Q: What does DFT-LDA give for MgZn2O3 (P3m1)?
A: The lowest q = 0 optical phonon frequency ν_opt (minus sign if imaginary) is 84.64 cm^-1 and the orientationally averaged electronic relative permittivity ε_r,∞ is 4.151.

Q: What does LAK give for CrPdOSe (Cm, #8) (shear strain of +3.38% between the [010] and [100] directions)?
A: The calculated band gap E_g is 0.00 eV.